{"formula": "wurtzite ZnO(10-10) face after fluorination to 11.9 F atoms per nm²", "case": "Cl atom (in Cl3Si; bonded to Si; one of 3 alike) of reacted SiCl4 (split into Cl3Si (on O) and Cl (on Zn)), surface coverage 0.75 nm⁻²", "xc": "r2SCAN ΔSCF on r2SCAN+rVV10 geometries", "remark": "not checked against measurements; the surface is metastable, as it has a lower form; other products may be lower", "core-level Cl 2p3/2 binding-energy shift (relative to Cl bonded to Si in gaseous SiCl4) [eV]": 0.05, "initial-state part of the Cl 2p3/2 shift (relative to Cl bonded to Si in gaseous SiCl4) [eV]": 1.24, "final-state (screening) part of the Cl 2p3/2 shift (relative to Cl bonded to Si in gaseous SiCl4) [eV]": -1.19}
{"formula": "cubic gallium arsenide", "case": "nearest-neighbor Te_As–As_Ga pair, charge 0, spin 1/2, about C3v symmetry, nucleus: As with 4 Ga at 2.44 to 2.45 Å, 5.53 Å from the atom with the most spin, mean of 3 alike", "xc": "PBEsol on HSE06 geometries", "remark": "the isotropic part lacks core polarization; in a test radical the isotropic part was over 25% off the all-electron value", "isotropic ⁷⁵As hyperfine coupling a [MHz]": 42.0, "axial ⁷⁵As hyperfine coupling b (A∥ = a + 2b) [MHz]": 3.46}
{"formula": "non-crystalline In-Ga oxide of metal composition In:Ga = 2:1", "case": "In atom (bonded to 7 O; to 6 O without the defect; 3.49 Å from the defect) at interstitial H (charge -1; as a hydroxyl; nearest metals In at 2.6 Å, In at 2.6 Å, In at 2.6 Å, Ga at 2.8 Å and In at 2.9 Å)", "xc": "HSE06 on r2SCAN geometries", "remark": "such values missed their lab check, which had only other elements; a learned potential made the glass; it may ionize in a larger cell; metals trap two of the electrons, and in HSE06 such forms are almost never as stable as charge +1", "quadrupole coupling C_Q of ¹¹⁵In [MHz]": -259}
{"formula": "an extra Rh atom in amorphous GeSe2", "case": "charge 0, mean over cells' lowest sites", "xc": "r2SCAN meta-GGA", "remark": "a learned potential made the glass; the guest binds to a flaw of the glass in some cells; an electronic state is unsure", "Bader charge of Rh [e]": 0.11, "net spin moment [μB]": 1}